MgCrTe2 (space group P-3m1) was studied in r²SCAN, where its formation energy equals -0.63 eV per atom.
HfNbV3Mo (space group R3m) was studied in r²SCAN, where its formation energy equals -0.10 eV per atom.
Within r²SCAN, PbSbPS (space group R3m) is found to have a formation energy of -0.21 eV per atom.
Within r2SCAN+rVV10, SrCu2Sn2Te4 (space group Cm) is found to have a formation energy of -0.54 eV per atom.
Within r²SCAN, MgNb6O16 (space group P1) is found to have a formation energy of -2.89 eV per atom.
NbVO5 (space group C2) was studied in r2SCAN+U, where its formation energy equals -2.60 eV per atom.
Within r²SCAN, gallium fluoride (GaF3) (space group R-3c) is found to have a formation energy of -2.90 eV per atom. Measurements on it find a formation enthalpy of -1163 kJ/mol (hexagonal).
NbMo (space group Pm-3m) was studied in r²SCAN, where its formation energy equals -0.13 eV per atom.
Within r2SCAN+D4, ordered MgHfTe2I0.5Br1.5 (space group P3m1) is found to have a formation energy of -1.28 eV per atom.
LaGaN2 (space group Pna2_1) was studied in r²SCAN, where its formation energy equals -0.99 eV per atom.
Within r2SCAN+rVV10, KSmO2 (space group P63/mmc) is found to have a formation energy of -2.96 eV per atom.
Within r2SCAN+U, MnPtO4 (space group P2/c) is found to have a formation energy of -1.25 eV per atom.
Within r2SCAN+rVV10, AgAuHg (space group I4mm) is found to have a formation energy of 0.01 eV per atom.
Within r²SCAN, TlTaO3 (space group P2_1/c) is found to have a formation energy of -2.47 eV per atom.
Ca3SbO (space group Pm-3m) was studied in r²SCAN, where its formation energy equals -1.80 eV per atom.
Y3BiO6 (space group R-3) was studied in HSE, where its formation energy equals -2.98 eV per atom.
TaTe5 (space group Cmcm) was studied in vdW-DF-cx, where its formation energy equals -0.15 eV per atom.
Ge3SiO8 (space group Immm) was studied in r²SCAN, where its formation energy equals -2.07 eV per atom.
Bi2SbTe (space group R-3m) was studied in r2SCAN+rVV10, where its formation energy equals -0.04 eV per atom.
Within r²SCAN, MgSn2S4 (space group Fd-3m) is found to have a formation energy of -0.68 eV per atom.
Li3Au5S4 (space group R-3m) was studied in HSEsol, where its formation energy equals -0.57 eV per atom.
ZrTaB4 (space group P6/mmm) (no spin) was studied in r²SCAN, where its formation energy equals -0.88 eV per atom.
SrIn2AsP (space group Pnma) was studied in r2SCAN+rVV10, where its formation energy equals -0.79 eV per atom.
Within HSE, SrGe2Br6 (space group Pa-3) is found to have a formation energy of -1.13 eV per atom.
BaMoO4 (space group P21/c) was studied in r2SCAN+U, where its formation energy equals -2.63 eV per atom. In experiments on BaMoO4 (I41/a), the formation enthalpy is -370 kcal/mol (298 K).
TlLa2VMo2O12 (space group C2/c) was studied in r²SCAN, where its formation energy equals -2.70 eV per atom.
Bi5In2O12 (space group C2/m) was studied in r²SCAN, where its formation energy equals -1.27 eV per atom.
Within HSE, InTa3O8 (space group Cm) is found to have a formation energy of -2.59 eV per atom.
ordered Cs2Hg0.5Cd0.5Sn (space group P4_2/m) was studied in r2SCAN+rVV10, where its formation energy equals -0.29 eV per atom.
HgZn2BeSe4 (space group I-42m) was studied in r2SCAN+rVV10, where its formation energy equals -0.69 eV per atom.
arsenic oxychloride (AsOCl) (space group P2_12_12_1) was studied in r2SCAN+rVV10, where its formation energy equals -1.14 eV per atom.
Within r²SCAN, ZnPt3O7 (space group Pmn2_1) is found to have a formation energy of -0.76 eV per atom.